crystal & space group & theory & enthalpy of formation [eV per atom] \\
\hline
CdAgCuSiSe2Te2 & Aem2 & GGA-PBEsol & -0.20 \\